First-principles data

When substitutional gold (Au$_{C}$) in cubic diamond (C) (charge +1, spin 1, about C3v symmetry, nucleus: C with 4 C at 1.49 to 1.57 Å, 2.6 Å from the atom with the most spin, mean of 6 alike) is calculated with DD-PBE0 on HSE06 geometries, the isotropic ¹³C hyperfine coupling a is -5.09 MHz, the axial ¹³C hyperfine coupling b (A∥ = a + 2b) is 0.84 MHz and the net spin on the atom (in its Voronoi cell) is 0.013 electrons. We ran PBEsol on HSE06 geometries on substitutional mercury on the silicon site (Hg$_{Si}$) in 4H-SiC (4H polytype, charge -1, spin 1/2, on the hexagonal site of Si, about C1 symmetry, nucleus: C with 4 Si at 1.88 to 1.89 Å, 2.87 Å from the atom with the most spin) and found that its isotropic ¹³C hyperfine coupling a is 9.96 MHz, its axial ¹³C hyperfine coupling b (A∥ = a + 2b) is 8.14 MHz and its net spin on the atom (in its Voronoi cell) is 0.072 electrons.